DFT results

- NaCl-type SrO with 2 Mg substituted for Sr per 16 formula units, one SQS supercell, lattice and ions fully relaxed: HSE06 on r²SCAN+rVV10 geometries (remark: not checked against measurements) energy referenced to 0.875 SrO and 0.125 MgO in the rock-salt structure 178.3 meV per formula unit